- CH2CCH2(ads) on Mo(321): detailed balance with unit sticking on r2SCAN+rVV10//rev-vdW-DF2 (remark: the same calculation in rev-vdW-DF2 missed its lab check on binding energies) log10 of the desorption rate constant in s⁻¹ (200 °C) -18.5, log10 of the desorption rate constant in s⁻¹ (300 °C) -12.2, log10 of the desorption rate constant in s⁻¹ (400 °C) -7.8
- cymene adsorbed on Ru(10-11), cymene: p-cymene: detailed balance with unit sticking on rev-vdW-DF2 (remark: this method missed its lab check on binding energies) log10 of the desorption rate constant in s⁻¹ (200 °C) -12.6, log10 of the desorption rate constant in s⁻¹ (300 °C) -7.1, log10 of the desorption rate constant in s⁻¹ (400 °C) -3.2